Ti4Zr2C5 (space group C2/m) / HSE / electronic density of states near the Fermi level (within about 0.4 eV): 0.379 states/eV per atom
NaFeO2 (space group Pc), Cl on the O site (site 2 of 2), substituted fraction x = 1/16 / HSE / a: 5.872 Å / cell length b: 7.113 Å / unit cell dimension c: 5.471 Å / relative variation of the volume per atom: 4.713 %
YGaAl2 (space group P4/mmm), neutral Al-site vacancy, 32-atom supercell / BEEF-vdW / electronic density of states near the Fermi level (within about 0.4 eV): 0.344 states/eV per atom
CoPtNiSi3 (space group R3m) / optB88-vdW / calculated band-gap energy: 0.00 eV
AlBiO4 (space group Cmmm), (100) surface plane, 6.5 Å thin film / HISS+SOC / calculated direct gap Eg,dir: 1.155 eV
CaFeCoC2 (space group I-4m2), (100) surface plane, 10.2 Å thin film / optPBE-vdW / work function φ: 4.41 eV
BaNiCu2 (space group R-3m), Fe on the Cu site, substituted fraction x = 1/16 / r²SCAN / electronic density of states near the Fermi level (within about 0.4 eV): 0.584 states/eV per atom / spin polarization ratio near the Fermi energy: -3.22 % / net spin magnetic moment per cell: 3.455 μB / highest spin magnetic moment among all atomic sites: 2.964 μB
TaW3SSe7 (space group P3m1), neutral Ta-on-W antisite (site 1 of 3), 36-atom cell / rev-vdW-DF2 / electronic density of states near the Fermi level (within about 0.4 eV): 0.300 states/eV per atom